DFT results

Task: estimate the r2SCAN result for Mn2Ba2P3H (space group Cmcm).
Answer: mass density 4.25 g/cc, formation energy with respect to competing phases 107 meV/atom and cohesive energy per atom 3.77 eV/atom

Q: What does r2SCAN give for GaSmRbH7 (space group I4/mmm)?
A: The mass density is 3.12 g/cc and the formation energy with respect to competing phases is 269 meV/atom.

Task: estimate the r2SCAN+U result for La5Cu5O13 (space group P4/m).
Answer: mass density 7.21 g/cc

Q: What does r2SCAN+rVV10 give for Mn4Tl4KCs7Br12Cl12 (space group Cm)?
A: The mass density is 4.41 g/cc, the formation energy with respect to competing phases is 52 meV/atom and the cohesive energy per atom is 3.19 eV/atom.

Q: What does r2SCAN+rVV10 give for NiHfAs2 (space group P4_2/mmc)?
A: The mass density is 9.51 g/cc, the formation energy with respect to competing phases is 223 meV/atom, the cohesive energy per atom is 4.98 eV/atom and the density of states at the Fermi energy is 0.62 per eV per atom.

Task: estimate the LAK result for Cs3Na2SiP3 (space group Cmce).
Answer: mass density 3.50 g/cc and formation energy with respect to competing phases 1 meV/atom

Q: What does r2SCAN+U+rVV10 give for SnNi2O5 (space group C2/m)?
A: The mass density is 5.79 g/cc and the formation energy with respect to competing phases is 261 meV/atom.

Task: estimate the r2SCAN result for Ir2Sc2Ba3O12 (space group Pn-3m).
Answer: mass density 6.80 g/cc, formation energy with respect to competing phases 29 meV/atom and cohesive energy per atom 5.68 eV/atom

Task: estimate the r2SCAN+D4 result for GeBi2Se (space group I4/mmm).
Answer: mass density 8.45 g/cc, formation energy with respect to competing phases 259 meV/atom and density of states at the Fermi energy 0.43 per eV per atom

Q: What does r2SCAN give for Ni2Fe (space group Immm)?
A: The mass density is 8.76 g/cc, the formation energy with respect to competing phases is 37 meV/atom, the cohesive energy per atom is 4.74 eV/atom and the density of states at the Fermi energy is 0.63 per eV per atom.
Experiment gives Ni2Fe (awaruite, Pm-3m) a density of 8.1 g/cm³ (natural mineral, specific gravity, minor Co, S and SiO2).

Q: What does r2SCAN give for Ga2ScN3 (space group Imm2)?
A: The mass density is 5.39 g/cc, the formation energy with respect to competing phases is 130 meV/atom and the cohesive energy per atom is 5.04 eV/atom.

Task: estimate the r2SCAN result for Sr5P2O2 (space group P4/mmm).
Answer: mass density 3.82 g/cc, formation energy with respect to competing phases 141 meV/atom and cohesive energy per atom 4.29 eV/atom

Task: estimate the r2SCAN result for Zr2Ge (space group I4/mcm).
Answer: mass density 7.05 g/cc, formation energy with respect to competing phases -25 meV/atom, cohesive energy per atom 5.89 eV/atom and density of states at the Fermi energy 0.46 per eV per atom

Q: What does r2SCAN give for V2SrO4Se2 (space group C2/m)?
A: The mass density is 4.26 g/cc, the formation energy with respect to competing phases is 159 meV/atom and the cohesive energy per atom is 5.21 eV/atom.

Task: estimate the r2SCAN+rVV10 result for TiEr2S5 (space group P2_1/m).
Answer: mass density 5.37 g/cc and formation energy with respect to competing phases 100 meV/atom

Task: estimate the r2SCAN result for RuMg3O5 (space group C2/m).
Answer: mass density 4.59 g/cc, formation energy with respect to competing phases 99 meV/atom and cohesive energy per atom 5.13 eV/atom

Q: What does r2SCAN+U give for Ga2Ni2O5 (space group C2/m)?
A: The mass density is 6.26 g/cc and the formation energy with respect to competing phases is 21 meV/atom.

Task: estimate the r2SCAN result for TiGe5 (space group P6_3/mmc).
Answer: mass density 5.99 g/cc, formation energy with respect to competing phases 332 meV/atom, cohesive energy per atom 3.90 eV/atom and density of states at the Fermi energy 0.53 per eV per atom

Q: What does r2SCAN give for Al2MgSiO6 (space group P2_1/c)?
A: The mass density is 3.48 g/cc, the formation energy with respect to competing phases is 25 meV/atom and the cohesive energy per atom is 6.22 eV/atom.

Task: estimate the r2SCAN+U result for Ti3HfO5 (space group P-1).
Answer: mass density 6.09 g/cc and formation energy with respect to competing phases 120 meV/atom

Task: estimate the r2SCAN result for Cu3YO6 (space group P-1).
Answer: mass density 5.53 g/cc, formation energy with respect to competing phases 75 meV/atom and cohesive energy per atom 4.71 eV/atom

Q: What does r2SCAN give for ZnCo2Ti5C5 (space group P4/mmm)?
A: The mass density is 5.78 g/cc, the cohesive energy per atom is 6.27 eV/atom and the density of states at the Fermi energy is 0.332 per eV per atom.

Task: estimate the r2SCAN result for Mo2SnBa2N4 (space group P-1).
Answer: mass density 5.78 g/cc, formation energy with respect to competing phases 89 meV/atom, cohesive energy per atom 4.93 eV/atom and density of states at the Fermi energy 0.23 per eV per atom

Q: What does r2SCAN give for Ta2CaSrO6 (space group Pmc2_1)?
A: The mass density is 7.69 g/cc, the formation energy with respect to competing phases is 111 meV/atom, the cohesive energy per atom is 6.77 eV/atom and the density of states at the Fermi energy is 0.27 per eV per atom.

Task: estimate the r2SCAN result for TaSiN3 (space group Pmn21).
Answer: mass density 7.16 g/cc and cohesive energy per atom 6.60 eV/atom

Task: estimate the r2SCAN+rVV10 result for ordered Sn0.5Ge0.5O2 (space group I4_1/a).
Answer: mass density 6.69 g/cc, formation energy with respect to competing phases 34 meV/atom and cohesive energy per atom 5.05 eV/atom

Task: estimate the r2SCAN+rVV10 result for TiCo3S5 (space group P-3m1).
Answer: mass density 4.87 g/cc, formation energy with respect to competing phases 40 meV/atom, cohesive energy per atom 4.74 eV/atom and density of states at the Fermi energy 0.30 per eV per atom

Q: What does r2SCAN+rVV10 give for AgMgAcSb2 (space group P3m1)?
A: The mass density is 6.76 g/cc, the formation energy with respect to competing phases is 5 meV/atom and the cohesive energy per atom is 3.67 eV/atom.

Task: estimate the r2SCAN result for LuFe (space group Cmcm).
Answer: mass density 9.58 g/cc, formation energy with respect to competing phases 116 meV/atom, cohesive energy per atom 4.43 eV/atom and density of states at the Fermi energy 0.76 per eV per atom

Q: What does r2SCAN+rVV10 give for GaY2P3 (space group P3m1)?
A: The mass density is 4.30 g/cc, the formation energy with respect to competing phases is 35 meV/atom, the cohesive energy per atom is 5.12 eV/atom and the density of states at the Fermi energy is 0.09 per eV per atom.

Task: estimate the r2SCAN result for Cs4OI2 (space group I4/mmm).
Answer: mass density 4.01 g/cc, formation energy with respect to competing phases 26 meV/atom and cohesive energy per atom 2.67 eV/atom

Task: estimate the r2SCAN result for Cu3SrSbO5 (space group C2/c).
Answer: mass density 5.40 g/cc, formation energy with respect to competing phases 74 meV/atom and cohesive energy per atom 4.46 eV/atom